Simulation summary

crystal & symmetry & method & magnetic moment [μB per atom] \\
\hline
Ni$_{6}$K$_{3}$Ge$_{2}$P$_{4}$ & Cm, #8 & r²SCAN & 0.00 \\
aluminum tungstate (Al$_{2}$W$_{3}$O$_{12}$) & R3, #146 & r²SCAN & 0.00 \\
PtSc$_{3}$C & P4/mmm, #123 & r²SCAN & 0.00 \\
Al$_{4}$Cs$_{2}$O$_{7}$ & P$\bar{1}$, #2 & r²SCAN & 0.00 \\
Bi$_{2}$Cd$_{2}$K & I4/mmm, #139 & r2SCAN+rVV10 & 0.00 \\
PtLi$_{2}$S$_{3}$ & C2/m, #12 & PBE & 0.00 \\
RuScSi & P$\bar{6}$2m, #189 & r²SCAN & 0.00 \\
Ta4Os4Rh & P4/mmm & PBE & 0.00 \\
potassium hexafluorocuprate(III) (K$_{3}$CuF$_{6}$) & Fm$\bar{3}$m, #225 & r²SCAN & 0.00 \\
Pb$_{4}$Ba$_{5}$Ra$_{3}$ & P$\bar{3}$m1, #164 & r2SCAN+rVV10 & 0.00 \\
AuTlBr$_{2}$ & I4/mcm, #140 & r2SCAN+rVV10 & 0.00 \\
TlMoO3 & P4mm & r²SCAN & 0.00 \\
orthorhombic ScEuO$_{3}$ & - & r²SCAN & 1.20 \\
HgLi$_{2}$O$_{2}$ & R$\bar{3}$, #148 & r²SCAN & 0.00 \\
GaYO$_{3}$ & P6$_{3}$/mmc, #194 & r²SCAN & 0.00 \\
Ba$_{4}$O$_{5}$H$_{2}$ & P$\bar{3}$m1, #164 & r2SCAN+rVV10 & 0.00 \\